{"compound": "Si₃N₄", "system": "primary knock-on nitrogen atom, β-Si₃N₄, site off the C_3 axes, CN = 3 (Si), 182-atom cell, T = 0 K, E_PKA = 29.7 eV, initial velocity ∥ [-0.5 1 -0.5 -0.02], 62° from a PKA→neighbor bond, impact parameter b = 0.0 Å to N at 4.8 Å along the path, one MD run", "method": "r2SCAN molecular dynamics", "potential energy relative to the perfect crystal at 293.65 fs [eV]": 15.81}
{"compound": "Al2O3", "system": "recoiling O atom, corundum structure, bonded to 4 Al, 190-atom cell at 0 K, kicked about 3° off the line of one of its bonds, towards that neighbour, 3° from pointing at a bonded neighbour, 120° from the c axis, on a line that passes 0.1 Å from the Al atom 1.9 Å ahead, one trajectory after a recoil of 42.8 eV", "method": "HSE06 on r2SCAN geometries", "remark": "not checked against measurements", "maximum potential energy along the trajectory relative to the perfect crystal [eV]": 31.59}
{"compound": "Si", "space_group": "Fd3̄m", "system": "primary knock-on silicon atom, 144-atom simulation box at 0 K, one trajectory at recoil energy 20.6 eV, 4 bonded Si neighbours, knock-on along [0.78 0.26 1] at 25° to the direction towards one of them, Si atom 3.7 Å forward along the recoil axis and 0.9 Å off it", "method": "RPBE on r2SCAN geometries", "remark": "not checked against measurements", "maximum potential energy along the trajectory relative to the perfect crystal [eV]": 16.16}
{"compound": "SiC", "space_group": "P6₃mc", "system": "primary knock-on silicon atom, 4H polytype, PKA on one of the inequivalent sites with 4 C nearest neighbors, 192-atom supercell at 0 K, recoil toward a bonded neighbor about 3° off that bond axis, 3° from the closest bond direction, 109° from the c axis, impact parameter 0.1 Å with the C atom 1.9 Å ahead, single trajectory at a PKA energy of 22.6 eV", "method": "r2SCAN molecular dynamics", "potential energy relative to the perfect crystal at 3.61 fs [eV]": 3.83, "potential energy relative to the perfect crystal at 5.44 fs [eV]": 8.35, "potential energy relative to the perfect crystal at 7.38 fs [eV]": 9.83, "potential energy relative to the perfect crystal at 11 fs [eV]": 8.29, "potential energy relative to the perfect crystal at 16.68 fs [eV]": 12.95, "potential energy relative to the perfect crystal at 24.84 fs [eV]": 17.07}
{"compound": "magnesium oxide (MgO)", "space_group": "Fm3̄m", "system": "primary knock-on oxygen atom, PKA bonded to 6 Mg, 184-atom supercell, T = 0 K, recoil about 3° off [111] and 53° from the direction to a bonded neighbor, impact parameter 0.2 Å with the Mg atom 3.6 Å ahead, single trajectory at a PKA energy of 67.5 eV", "method": "r2SCAN meta-GGA", "remark": "not checked against measurements", "maximum potential energy along the trajectory relative to the perfect crystal [eV]": 47.62}